ZnSiN2 (R3m) by r2SCAN -> direction-averaged hole mass mh (harmonic mean) 0.666 mₑ